an isolated pair of neutral Zn and Pb atoms, lowest electronic state found, head-on collision, by centre-of-mass energy by scalar-relativistic r2SCAN (remark: not checked against measurements) -> internuclear separation at closest approach for E = 300 eV 0.920 angstrom, internuclear separation at closest approach for E = 1000 eV 0.678 angstrom, internuclear separation at closest approach for E = 3000 eV 0.4996 angstrom
isolated neutral Mo–Lu diatomic system, lowest state found, head-on (180° c.m. scattering), c.m. energies by scalar-relativistic LDA (remark: not checked against measurements) -> internuclear separation at closest approach for E = 1 eV 1.762 angstrom, internuclear separation at closest approach for E = 3 eV 1.693 angstrom, internuclear separation at closest approach for E = 10 eV 1.553 angstrom, internuclear separation at closest approach for E = 30 eV 1.374 angstrom, internuclear separation at closest approach for E = 100 eV 1.141 angstrom, internuclear separation at closest approach for E = 300 eV 0.925 angstrom
an isolated pair of neutral Nb and In atoms, lowest electronic state found, head-on collision, by centre-of-mass energy by scalar-relativistic CCSD(T) (remark: not checked against measurements; less sure, as one determinant describes the pair poorly) -> internuclear separation at closest approach for E = 10 eV 1.772 angstrom
isolated neutral Ar–Ca diatomic system, lowest state found, head-on (180° c.m. scattering), c.m. energies by scalar-relativistic r2SCAN (remark: not checked against measurements) -> internuclear separation at closest approach for E = 1000 eV 0.4671 angstrom, internuclear separation at closest approach for E = 3000 eV 0.3031 angstrom
an isolated pair of neutral P and Nb atoms, lowest electronic state found, head-on collision, by centre-of-mass energy by scalar-relativistic CCSD(T) (remark: not checked against measurements; less sure, as one determinant describes the pair poorly) -> internuclear separation at closest approach for E = 30 eV 1.283 angstrom
isolated neutral Fe–Fe atom pair, lowest state found, head-on (180° c.m. scattering), c.m. energies by scalar-relativistic CCSD(T) (remark: not checked against measurements; less sure, as one determinant describes the pair poorly) -> internuclear separation at closest approach for E = 1 eV 1.762 angstrom, internuclear separation at closest approach for E = 3 eV 1.562 angstrom
isolated neutral Li–Pt diatomic system, lowest state found, head-on (180° c.m. scattering), c.m. energies by scalar-relativistic LDA (remark: not checked against measurements) -> internuclear separation at closest approach for E = 300 eV 0.538 angstrom, internuclear separation at closest approach for E = 1000 eV 0.3549 angstrom, internuclear separation at closest approach for E = 3000 eV 0.2225 angstrom
isolated neutral V–Sr diatomic system, lowest state found, head-on (180° c.m. scattering), c.m. energies by scalar-relativistic CCSD(T) (remark: not checked against measurements; less sure, as one determinant describes the pair poorly) -> internuclear separation at closest approach for E = 1 eV 2.286 angstrom, internuclear separation at closest approach for E = 3 eV 1.932 angstrom, internuclear separation at closest approach for E = 10 eV 1.614 angstrom, internuclear separation at closest approach for E = 30 eV 1.343 angstrom